First-principles data

At the DFT (PBEsol) level, a neutral H interstitial defect (H(i)) in Sr2Zr7O16 (space group R-3) (25-atom cell) shows a net spin moment of the cell of 1.001 μB and a largest spin moment on one atom of 0.118 μB.
At the DFT (PBEsol) level, GaAlNAs (space group P3m1) shows a lattice constant a of 3.519 Å, a lattice constant c of 5.980 Å, a density of 4.807 g/cm³, a mean distance to the nearest neighbour of 2.083 Å and a shortest distance between two atoms of 1.970 Å.
At the hybrid DFT (HSE06) level, Sc2InN3 (space group C2/m) shows a calculated widest gap near the Fermi level of 2.063 eV and a calculated gap between filled and empty levels of 2.063 eV.
At the PET-MAD-S 1.6 (machine-learned potential) level, the (100) surface of CsAgF3 (space group I4/mcm) (6.3 Å film) (remark: doubtful) shows a surface energy of 0.37 J/m².
At the DFT (r2SCAN) level, HfZr2N3 (space group I4/mmm) shows a density of states within about 0.4 eV of the Fermi level of 0.285 states/eV per atom.
At the DFT (PBEsol) level, a 2D form of SnGe5S3Se3 (remark: doubtful: the k-points may have missed a band edge, or a crossing of bands) shows a calculated band gap of 1.08 eV.
According to DFT (PBEsol), a (110) film of V2CB (about 8 Å thick ({100} on the underlying cubic axes), with Nb for the outermost V) has a density of states within about 0.2 eV of the Fermi level of 0.371 states/eV per atom.
According to PET-OMat-S (machine-learned potential), ScInGaAl2N5 (space group Cm) has a volume of 12.6 Å³ per atom.
According to rVV10, a 2D form of PbCdTe2 (space group P63mc) (1 layer) (remark: doubtful) has a work function of 3.14 eV.
According to HSEsol, a neutral vacancy on the Se sublattice (VSe) in HfSSe (space group P-3m1) (24-atom cell) (remark: doubtful: the step to a band edge, which was taken from another method's bands, may not hold here) has a calculated widest gap near the Fermi level of 0.780 eV and a calculated gap between filled and empty levels of 0.026 eV.
According to DFT (PBEsol), the ST12 Ge(001) surface (7.0 Å film, hydrogen-capped) has an electron affinity of 3.67 eV.
According to DFT (PBEsol), Sb replacing W (SbW) (site 2 of 2) in NbW2MoSe8 (space group P3m1) (1 in 8) (remark: doubtful: it includes the strain energy of another functional's geometry) has a substitution energy of 4.48 eV.